Computed values

compound  system  method  remark  change in spin moment of the ferromagnetic slab upon adsorption [μB per molecule]
adsorbate-free Co(0001) surface  ordered monolayer of the phosphonic acid C11H23O3P (R-PO(OH)2 → RPO3H* + ½ H2, R = undec-10-enyl), coverage 4.76 molecules nm⁻², 1 per surface cell  optB88-vdW on rev-vdW-DF2 geometries  not checked against measurements; uncertain by about 0.2 μB  0.0